RPBE//rev-vdW-DF2 predicts that MoOI4 adsorbed on Mo(321) (remark: the same calculation in rev-vdW-DF2 missed its lab check on binding energies; some starts fell apart, so it may be short-lived) has a G_ads (harmonic), 10 Pa, 200 °C of -4.37 eV, a G_ads (harmonic), 10 Pa, 300 °C of -4.08 eV and a G_ads (harmonic), 10 Pa, 400 °C of -3.78 eV. RPBE//rev-vdW-DF2 predicts that Al/Ir-terminated IrAl(110) with adsorbed Al(CH3)2Cl (remark: the same calculation in rev-vdW-DF2 missed its lab check on binding energies) has a G_ads (harmonic), 10 Pa, 200 °C of 0.57 eV, a G_ads (harmonic), 10 Pa, 300 °C of 0.86 eV and a G_ads (harmonic), 10 Pa, 400 °C of 1.14 eV. optB88-vdW//rev-vdW-DF2 predicts that C2H2 adspecies on the Si-terminated (011) surface of PtSi (cell axes b < a < c) (remark: the same calculation in rev-vdW-DF2 missed its lab check on binding energies) has a G_ads (harmonic), 10 Pa, 200 °C of -0.99 eV, a G_ads (harmonic), 10 Pa, 300 °C of -0.74 eV and a G_ads (harmonic), 10 Pa, 400 °C of -0.49 eV. optB88-vdW//rev-vdW-DF2 gives Al(N(CH3)2)2(acac) on Al/Co-terminated CoAl(110) (acac: acetylacetonate) (remark: the same calculation in rev-vdW-DF2 missed its lab check on binding energies) a G_ads (harmonic), 10 Pa, 200 °C of -0.80 eV, a G_ads (harmonic), 10 Pa, 300 °C of -0.42 eV and a G_ads (harmonic), 10 Pa, 400 °C of -0.05 eV. rev-vdW-DF2 predicts that AlH2Br/Al3Ti(110) (Al-terminated) (remark: this method missed its lab check on binding energies) has a G_ads (harmonic), 10 Pa, 200 °C of -0.63 eV, a G_ads (harmonic), 10 Pa, 300 °C of -0.37 eV and a G_ads (harmonic), 10 Pa, 400 °C of -0.11 eV. RPBE//rev-vdW-DF2 gives N<sub>2</sub>H<sub>4</sub> on Ir(111) (remark: the same calculation in rev-vdW-DF2 missed its lab check on binding energies) a G_ads (harmonic), 10 Pa, 200 °C of 0.57 eV, a G_ads (harmonic), 10 Pa, 300 °C of 0.83 eV and a G_ads (harmonic), 10 Pa, 400 °C of 1.09 eV. optB88-vdW//rev-vdW-DF2 gives NH3_ads on ruthenium (10-15) (remark: the same calculation in rev-vdW-DF2 missed its lab check on binding energies) a G_ads (harmonic), 10 Pa, 200 °C of -0.23 eV, a G_ads (harmonic), 10 Pa, 300 °C of -0.01 eV and a G_ads (harmonic), 10 Pa, 400 °C of 0.20 eV. rev-vdW-DF2 predicts that CH3F adsorbed on the Si-terminated (10-11) surface of hexagonal MoSi2 (remark: this method missed its lab check on binding energies) has a G_ads (harmonic), 10 Pa, 200 °C of 0.74 eV, a G_ads (harmonic), 10 Pa, 300 °C of 0.93 eV and a G_ads (harmonic), 10 Pa, 400 °C of 1.11 eV.